{"compound": "ordered K0.5Na0.5Li2AgI4", "space_group": "Cm, #8", "method": "PBEsol", "mean Na–neighbor distance (4 nearest neighbors) [Å]": 3.068, "mean K–neighbor distance (4 nearest neighbors) [Å]": 3.295}
{"compound": "CaPd6Cu6", "space_group": "C2/m, #12", "system": "point defect V_{Pd}^0 (site 1 of 3), 26-atom host supercell, chemical potentials taken from the elemental phases", "method": "SevenNet-l3i5 (machine-learned potential)", "formation energy [eV]": 1.03}
{"compound": "Hf5TaAg2", "space_group": "P-4m2, #115", "method": "HSE06", "density of states within about 0.4 eV of the Fermi energy [states/eV per atom]": 0.694}
{"compound": "CaNi4Sn2", "space_group": "I4/mcm", "system": "(101) surface, 13.6 Å film", "method": "HSE06", "remark": "doubtful: it includes the strain energy of another functional's geometry", "surface energy γ [J m-2]": 1.35}
{"compound": "Ru2Ni5Ge2Si2", "space_group": "P3m1", "system": "Pt substituting for Ni (next to 1 Ge, 3 Ni, 6 Ru and 4 Si), 1 in 15", "method": "r²SCAN+SOC", "density of states within about 0.4 eV of the Fermi energy [states/eV per atom]": 0.569}
{"compound": "manganese disulfide (MnS2)", "space_group": "R-3m, #166", "system": "2D slab, thickness of 3 layers", "method": "rMS-RPBEl", "WF [eV]": 5.49}
{"compound": "LaHfSbO6", "space_group": "P312", "method": "r2SCAN", "average volume per atom [Å³ per atom]": 14.4}
{"compound": "Ni3MoAl2B4", "space_group": "Cm, #8", "method": "SevenNet-l3i5 (machine-learned potential)", "remark": "doubtful: it relaxed to a cell whose proportions differ from the given one's by over 8%", "K_0 [GPa]": 191}
{"compound": "Zr8CN2", "space_group": "C2/m, #12", "system": "(010) face, 7.7-Å-thick slab", "method": "MS-B86bl", "remark": "doubtful: it includes the strain energy of another functional's geometry", "surface energy γ [J m-2]": 1.80}
{"compound": "BiGaSe3", "space_group": "P21/m, #11", "system": "(010) face, 15.6-Å-thick slab", "method": "r2SCAN", "remark": "doubtful: the cells may differ in a second way, such as a distortion that only some of them made, so their differences needn't come from the stated change", "electron affinity (EA) [eV]": 4.21}
{"compound": "YbCo2", "space_group": "Fd-3m, #227", "method": "AM05", "remark": "4f moments left out", "density of states within about 0.4 eV of the Fermi energy [states/eV per atom]": 1.236, "spin polarization P close to the Fermi level [%]": -60.38, "largest on-site spin moment [Bohr magnetons]": 1.337}
{"compound": "ordered In0.2Al0.8As0.2Sb0.8", "space_group": "R3m, #160", "method": "r2SCAN", "calculated band gap [eV]": 0.30}